{"formula": "hydroxylated monoclinic HfO2(-111), with 2.3 terminal OH and 2.3 bridging OH per nm²", "case": "reaction O-H* + InCl3 → O-InCl2* + HCl (first ligand exchange), 1.31 nm² cell", "xc": "rev-vdW-DF2//r2SCAN+rVV10", "remark": "not checked against measurements", "adsorption energy before reaction (negative if bound) [eV]": -2.38, "reaction energy (from the separated reactants to the separated products) [eV]": -0.46, "reaction energy (from the separated reactants to the separated products, at the best site found) [eV]": -0.76, "reaction energy (from the separated reactants to the adsorbed products, before desorption) [eV]": -0.77, "desorption energy of the gaseous product [eV]": 0.31}
{"formula": "HfO2 on (001) silicon", "case": "Si atom (bonded to 1 O at 1.66 Å, 1 N at 1.73 Å and 2 Si at 2.33 to 2.37 Å; bonded to the added N; 0.6 Å into the Si from the interface) at a Si dangling bond (backed by two Si and one O) with added NH2 (charge 0; 0.4 Å into the amorphous HfO2 from the interface) in a stack", "xc": "PBEsol ΔSCF on HSE06 geometries", "remark": "atoms' shifts narrowly missed their lab check; one small model of the interface; the frozen core made Si's shifts 12% too large in test molecules", "core-level Si 2p binding-energy shift (relative to the mean line inside the Si without the defect) [eV]": 1.24, "initial-state part of the Si 2p shift (relative to the mean line inside the Si without the defect) [eV]": 0.67, "final-state (screening) part of the Si 2p shift (relative to the mean line inside the Si without the defect) [eV]": 0.57}
{"formula": "non-crystalline Ga-Zn oxide of metal composition Ga:Zn = 2:1", "case": "O atom (neighbours Ga at 1.84 Å (which has 4 O), Ga at 1.85 Å (4 O), Ga at 2.14 Å (3 O); 3.83 Å from the defect) at an O vacancy holding one H (charge 0; as H on metal; the missing O was bonded to 2 Ga and 1 Zn; nearest metals Ga at 1.8 Å, Zn at 2.0 Å, Ga at 2.4 Å, Ga at 2.6 Å and Zn at 3.2 Å)", "xc": "HSE06 on r2SCAN geometries", "remark": "not checked against measurements; a learned potential made the glass; it may ionize in a larger cell; this form is never the stable one in HSE06", "isotropic ¹⁷O hyperfine coupling [MHz]": -103, "principal ¹⁷O hyperfine value (smallest in size) [MHz]": -94.0, "principal ¹⁷O hyperfine value (middle in size) [MHz]": -95.0, "principal ¹⁷O hyperfine value (largest in size) [MHz]": -119}
{"formula": "c-BN", "case": "Zn on B's site, net spin 2 μB at charge +1 and 1 μB at charge 0", "xc": "HSE06", "mass-weighted displacement ΔQ between the charge states (+1/0) [amu^½ Å]": 0.50, "largest displacement of an atom between the charge states (+1/0) [Å]": 0.04}
{"formula": "MoC", "sg": "No. 187", "case": "Mo-site Ta (TaMo), chemical potentials bounded by the elemental phases or spontaneous vacancy formation, competing compounds not considered", "xc": "optB86b-vdW on r2SCAN geometries", "remark": "not checked against measurements", "solution energy (Mo-rich, Ta from bulk Ta) [eV]": -0.19, "solution energy (C-rich, Ta from bulk Ta) [eV]": -0.64}
{"formula": "C-type Y2O3", "case": "Y-site vanadium, Y site in a shell of 6 O, mean radius 2.28 Å, charge states +1 and 0 with net moments of 1 μB and 2 μB respectively", "xc": "HISS", "remark": "a real capture probably passes through an excited state; the carrier changes its orbital on the way; such barriers missed their lab check, and real ones can be far lower", "classical capture barrier from the configuration-coordinate curves (electron capture at charge +1) [eV]": 1.04, "Marcus capture barrier (electron capture at charge +1) [eV]": 1.07}
{"formula": "reaction NiCp2* → Ni(Cp)* + (Cp)* on Ni(111)", "xc": "harmonic transition-state theory on rev-vdW-DF2", "remark": "this method missed its lab check on barriers; the path may rise further; only an estimate, as no saddle converged", "log10 of the forward rate constant in s⁻¹ (200 °C)": 7.1, "log10 of the forward rate constant in s⁻¹ (300 °C)": 7.9, "log10 of the forward rate constant in s⁻¹ (400 °C)": 8.4, "log10 of the backward rate constant in s⁻¹ (300 °C, per site at unit coverages)": -7.4, "log10 of the reaction probability per collision from the gas (300 °C)": 0.0}
{"formula": "rock-salt PbSe", "sg": "Fm-3m", "case": "As on Pb's site", "xc": "DD-RSH-CAM", "remark": "this method missed its lab check", "highest stable charge [e]": 1, "lowest stable charge [e]": 0.00}